Benchmark for PdBe12 (I4/mmm)

Density. In the lab it is 3.18 g/cm³ and 3.169 g/cm³ (X-ray density). Calculations give 3.24 g/cm³ with r²SCAN.

Lattice constant a. Experiment gives 7.271 Å (ThMn12 type). Calculations give 7.256 Å with r²SCAN.

Lattice constant c. Measurements give 4.251 Å (ThMn12 type). Calculations give 4.179 Å with r²SCAN.